Computed values

When O adsorbed on monolayer Ag on Au(111) under +10% strain is calculated with PET-MAD (a learned potential), the O adsorption energy at 1/4 ML coverage is -1.85 eV, the incremental adsorption energy of O from 1/4 to 1/2 ML coverage is -0.866 eV, the differential Ead of O (θ from 1/2 to 1 ML) is 0.189 eV and the ν(O–surface) at 1/4 ML coverage is 307 cm-1.
When an atom of boron migrating along Si(0)–Si(II)–O at the model A (001) Si–SiO2 interface (entry 54, 2.40 Å Si–Si bond, 148° Si–O–Si angle) is calculated with r2SCAN (VASP, relaxed, arrangements: 3), the E_form vs. the atom in crystalline Si is 2.18 eV and the ΔE of the hop is -0.239 eV.